crystal  case  method  remark  min. E_seg, E(most stable segregation site) − E(most stable site in bulk Ru) [eV]
N impurity at the hcp Ru (11-21)[1-100] symmetric tilt GB  solute coverage 1.19 atoms/nm²  r2SCAN meta-GGA  this method missed its lab check  -0.55